Computed values

We ran LDA (VWN) on Y3ScC2 (R-3m) and found that its density of states N(E) averaged over approximately EF ± 0.4 eV is 0.851 states/eV per atom.